Simulation summary

formula; theory; remark; activation barrier from the adsorbed reactant [eV]
CCHCCHCC* fragmentation step giving CCHCC* + CHC* on an Ru(10-15) slab; RPBE//rev-vdW-DF2; -; 0.95
Mo((CH3)3CN)* → Mo* + (CH3)3CN* on Mo(111); optB88-vdW//rev-vdW-DF2; the same calculation in rev-vdW-DF2 missed its lab check; 0.82